- gaseous Al(GeH3)Cl2, name: dichloro(germyl)aluminium: binary-encounter-Bethe (BEB) theory on G0W0 levels//ωB97X-D3(BJ) (remark: this method missed its lab check) peak total electron-impact ionization cross section 14.4 Å²
- gaseous SnMeCl3, name: trichloro(methyl)tin: binary-encounter-Bethe (BEB) theory on G0W0 levels//ωB97X-D3(BJ) (remark: this method missed its lab check) peak total electron-impact ionization cross section 16.7 Å²
- gaseous TeEtCl, name: chloro(ethyl)tellurium: binary-encounter-Bethe (BEB) theory on Hartree-Fock orbitals with an ωB97M-V threshold (remark: this method missed its lab check) peak total electron-impact ionization cross section 13.7 Å²
- gaseous AlEtCl, name: chloro(ethyl)aluminium: binary-encounter-Bethe (BEB) theory on Hartree-Fock orbitals with an ωB97M-V threshold (remark: this method missed its lab check) peak total electron-impact ionization cross section 12.1 Å²
- gaseous BHFCl, name: chlorofluoroborane: binary-encounter-Bethe (BEB) theory on Hartree-Fock orbitals with an ωB97M-V threshold (remark: this method missed its lab check) peak total electron-impact ionization cross section 5.72 Å²
- gaseous Cu(acac)(PMe3), name: (acetylacetonato)(trimethylphosphine)copper: binary-encounter-Bethe (BEB) theory on G0W0 levels//ωB97X-D3(BJ) (remark: not checked against measurements) peak total electron-impact ionization cross section 33.9 Å², electron energy at the peak of the ionization cross section 80 eV
- gaseous TaF3Cl2, name: dichlorotrifluorotantalum: binary-encounter-Bethe (BEB) theory on G0W0 levels//ωB97X-D3(BJ) (remark: not checked against measurements) peak total electron-impact ionization cross section 13.3 Å², electron energy at the peak of the ionization cross section 90 eV
- gaseous InMe2(vinyl), name: dimethyl(vinyl)indium: binary-encounter-Bethe (BEB) theory on G0W0 levels//ωB97X-D3(BJ) (remark: this method missed its lab check) peak total electron-impact ionization cross section 16.7 Å²
- gaseous AlCl(NHMe), name: chloro(methylamido)aluminium: binary-encounter-Bethe (BEB) theory on G0W0 levels//ωB97X-D3(BJ) (remark: this method missed its lab check) peak total electron-impact ionization cross section 12.4 Å²
- gaseous TaF4(NiPr2), name: (diisopropylamido)tetrafluorotantalum: binary-encounter-Bethe (BEB) theory on Hartree-Fock orbitals with an ωB97M-V threshold (remark: not checked against measurements) peak total electron-impact ionization cross section 22.9 Å², electron energy at the peak of the ionization cross section 92 eV
- gaseous MoCp(NH2), name: amido(cyclopentadienyl)molybdenum: binary-encounter-Bethe (BEB) theory on G0W0 levels//ωB97X-D3(BJ) (remark: not checked against measurements) peak total electron-impact ionization cross section 22.9 Å², electron energy at the peak of the ionization cross section 68 eV
- gaseous GaMe(NH2), name: amido(methyl)gallium: binary-encounter-Bethe (BEB) theory on Hartree-Fock orbitals with an ωB97M-V threshold (remark: this method missed its lab check) peak total electron-impact ionization cross section 8.80 Å²
- gaseous Ga(O2CH)2, name: bis(formato)gallium: binary-encounter-Bethe (BEB) theory on Hartree-Fock orbitals with an ωB97M-V threshold (remark: this method missed its lab check) peak total electron-impact ionization cross section 11.1 Å²
- gaseous AlOF, name: fluorooxoaluminium: binary-encounter-Bethe (BEB) theory on Hartree-Fock orbitals with an ωB97M-V threshold (remark: this method missed its lab check) peak total electron-impact ionization cross section 5.44 Å²
- gaseous Re(OH)2, name: dihydroxorhenium: binary-encounter-Bethe (BEB) theory on G0W0 levels//ωB97X-D3(BJ) (remark: not checked against measurements; a ground state's spin is unsure) peak total electron-impact ionization cross section 10.5 Å², electron energy at the peak of the ionization cross section 76 eV
- gaseous RuS, name: ruthenium monosulfide: binary-encounter-Bethe (BEB) theory on G0W0 levels//ωB97X-D3(BJ) (remark: not checked against measurements) peak total electron-impact ionization cross section 11.5 Å², electron energy at the peak of the ionization cross section 62 eV
- gaseous Fe(allyl)2, name: bis(allyl)iron: binary-encounter-Bethe (BEB) theory on G0W0 levels//ωB97X-D3(BJ) (remark: not checked against measurements) peak total electron-impact ionization cross section 21.4 Å², electron energy at the peak of the ionization cross section 75 eV
- gaseous GaF2(OH), name: difluoro(hydroxo)gallium: binary-encounter-Bethe (BEB) theory on G0W0 levels//ωB97X-D3(BJ) (remark: this method missed its lab check) peak total electron-impact ionization cross section 7.01 Å²
- gaseous RuHF, name: fluorohydridoruthenium: binary-encounter-Bethe (BEB) theory on G0W0 levels//ωB97X-D3(BJ) (remark: not checked against measurements; a ground state's spin is unsure) peak total electron-impact ionization cross section 7.23 Å², electron energy at the peak of the ionization cross section 86 eV
- gaseous RhCp(vtms)(CO), name: carbonyl(cyclopentadienyl)(vinyltrimethylsilane)rhodium: binary-encounter-Bethe (BEB) theory on Hartree-Fock orbitals with an ωB97M-V threshold (remark: not checked against measurements) peak total electron-impact ionization cross section 34.5 Å², electron energy at the peak of the ionization cross section 76 eV
- gaseous Ti(OMe)4(NHMe2), name: (dimethylamine)tetramethoxotitanium: binary-encounter-Bethe (BEB) theory on Hartree-Fock orbitals with an ωB97M-V threshold (remark: not checked against measurements) peak total electron-impact ionization cross section 28.6 Å², electron energy at the peak of the ionization cross section 84 eV
- gaseous AlCl2(NMe2), name: dichloro(dimethylamido)aluminium: binary-encounter-Bethe (BEB) theory on G0W0 levels//ωB97X-D3(BJ) (remark: this method missed its lab check) peak total electron-impact ionization cross section 17.6 Å²
- gaseous TiF4(AsH3), name: (arsine)tetrafluorotitanium: binary-encounter-Bethe (BEB) theory on G0W0 levels//ωB97X-D3(BJ) (remark: not checked against measurements) peak total electron-impact ionization cross section 12.4 Å², electron energy at the peak of the ionization cross section 96 eV
- gaseous MgI(OH), name: hydroxoiodomagnesium: binary-encounter-Bethe (BEB) theory on Hartree-Fock orbitals with an ωB97M-V threshold (remark: this method missed its lab check) peak total electron-impact ionization cross section 9.84 Å²